DFT results

1. VTiPtSe$_6$ (space group P3m1, no. 156), in the unit cell of VSnPtSe$_6$: r2SCAN+rVV10 net magnetic moment μ 0.1 Bohr magnetons per atom
2. U$_2$N$_2$Te (space group I4/mmm, no. 139), +5.4% shear deformation between [100] and [001]: HSE06 hybrid DFT net magnetic moment μ 0.8 Bohr magnetons per atom
3. Pd$_3$Co$_2$ (space group Cmmm, no. 65): DFT (PBEsol) net magnetic moment μ 1.0 Bohr magnetons per atom
4. CrCo8 (space group I4/mmm): GAM net magnetic moment μ 1.9 Bohr magnetons per atom
5. MnRh$_2$SO$_8$ (space group P2/m, no. 10): DFT (PBEsol) net magnetic moment μ 0.1 Bohr magnetons per atom
6. LaCoSi (space group P4/nmm): WC net magnetic moment μ 0.1 Bohr magnetons per atom
7. SrFeAlSe$_4$ (space group P4/nbm, no. 125), pressure: 3 GPa: DFT (PBEsol) net magnetic moment μ 0.7 Bohr magnetons per atom
8. Co$_7$Ag (space group P-6m2, no. 187), uniaxially strained by +2.4% along [11-20]: SOGGA net magnetic moment μ 1.4 Bohr magnetons per atom
9. CaMnAlIn2 (space group P4/mmm), on the lattice of BaMnAlIn2: DFT (PBEsol) (remark: doubtful) net magnetic moment μ 0.0 Bohr magnetons per atom
10. Au2AgCo2Zn2 (space group C2/m): r2SCAN meta-GGA net magnetic moment μ 0.5 Bohr magnetons per atom
11. Co$_2$AuSn (space group P4/mmm, no. 123): LDA (VWN) net magnetic moment μ 0.3 Bohr magnetons per atom
12. MoRh$_2$Al$_3$ (space group P4/mmm, no. 123): r2SCAN meta-GGA net magnetic moment μ 0.1 Bohr magnetons per atom